Simulation summary

formula & symmetry & theory & ε_2 at 3 eV excluding the intraband (Drude) term & ε_2 at 5 eV excluding the intraband (Drude) term \\
\hline
CaGaSn₂ & P4/mmm & r²SCAN & 6.8 & 5.4 \\